| Formula | Symmetry | System | Functional | Remark | Isotropic component of the ⁴⁵Sc hyperfine interaction [MHz] | Anisotropic hyperfine constant b of ⁴⁵Sc (A∥ = a + 2b) [MHz] |
|---|---|---|---|---|---|---|
| diamond cubic Si | Fd-3m | interstitial Sc, charge 0, spin 3/2, about Td symmetry, nucleus: Sc with 10 Si at 2.50 to 2.79 Å, part of the defect and with the most spin | r2SCAN on HSE06 geometries | transition-metal guests' couplings missed their lab check; the ground state is unsure; sensitive to the k-mesh; the orbital term is left out, and may be large | 8.89 | 0.00 |
| α-quartz silicon(IV) oxide | - | Sc_Si center, charge +1, spin 1, about C1 symmetry, nucleus: Sc with 5 O at 1.85 to 2.32 Å, part of the defect, 3.27 Å from the atom with the most spin | HSE06 hybrid DFT | transition-metal guests' couplings missed their lab check; a lower, rearranged state exists | -8.30 | -0.27 |